Task: estimate the r²SCAN result for CsRbCu6Se4 (Cm).
Answer: calculated smallest valence-to-conduction band gap at the same k-point 0.443 eV

Q: What does r²SCAN give for tetragonal Fe1 Ga5 Os4 (P4/mmm)?
A: The E_form is 0.05 eV/atom.

Task: estimate the HSE06+D3 result for H3PSe4 (Cm).
Answer: calculated E_gap 2.98 eV

Task: estimate the r²SCAN result for tetragonal Nb7 Ti1 (I4/mmm).
Answer: compression modulus 165 GPa

Q: What does HSE12s give for cubic Ag1 Ti1 (Fd3̄m)?
A: The calculated E_gap is 0.00 eV.

Task: estimate the MACE-MPA-0 (machine-learned potential) result for rhombohedral Cu3 Pt5 (R3̄m).
Answer: average volume per atom 14.4 Å³/atom

Task: estimate the GGA-PBEsol result for monoclinic B1 Ge1 Li1 S4 (C2).
Answer: E_form -0.51 eV/atom

Q: What does DD-RSH-CAM give for trigonal Ac2 Cl1 N1 O1 (P3m1)?
A: The calculated smallest valence-to-conduction band gap at the same k-point is 4.157 eV.